| crystal | space group | system | method | remark | result | observed |
|---|---|---|---|---|---|---|
| Ni₂PdFe | No. 25 | - | MACE-MPA-0 (machine-learned potential) | - | energy of formation -0.1 eV/atom | - |
| TiSe₂ (titanium diselenide) | - | 2D form, bilayer, 0° twist, Se over deeper-lying Se | r2SCAN+D3(BJ) | - | density of states within about 0.2 eV of the Fermi level 0.232 states/eV per atom; binding energy of the two layers 0.401 J/m² | - |
| GaAlIn₂N₂As₂ | No. 25 | 2/2 superlattice | GGA-PBE | - | volume 19 Å³/atom | - |
| MnPtPdNi | Pmmm | - | vdW-DF2 | doubtful: it includes the strain energy of another functional's geometry | energy of formation -0.1 eV/atom | - |
| SnGe3Te2Se2 | Pm | - | DFT-LDA | - | mean electron mass 0.18 m_e | - |
| Li₂BSb | No. 225 | - | GGA-PBE | - | volume 15 Å³/atom | - |
| InAlN2 | Pmc21 | - | PET-OMat-S (machine-learned potential) | - | volume 13 Å³/atom | - |
| MnP-type PdGe | Pnma | - | GGA-PBEsol | - | density of states within about 0.4 eV of the Fermi level 0.279 states/eV per atom | - |
| Na₄SiGeO₆ | No. 8 | 1/1 superlattice | MACE-MPA-0 (machine-learned potential) | - | shear modulus (Hill average) 30.71 GPa; Young's modulus (Hill average) 78.40 GPa; highest zone-centre vibration of the computed cell 950.9 cm⁻¹; Poisson's ratio (Hill average) 0.277; longitudinal speed of sound in a polycrystal 5.885 km/s; transverse speed of sound in a polycrystal 3.271 km/s | - |
| Bi₂S₃ (bismuth trisulfide) | - | 2D form, 2L, parallel, top-layer S over bottom-layer Bi | PBE+D3(BJ) | - | electron affinity 5.3 eV | - |
| hcp Nb | P63/mmc | - | GGA-PBE | - | theoretical band gap 0.0 eV | Nb (Im-3m): band gap = 0 eV (a metal, no gap) |
| SrPdPt | Imma | 1 + 1 superlattice | vdW-DF2 | doubtful: it includes the strain energy of another functional's geometry | energy of formation -0.9 eV/atom | - |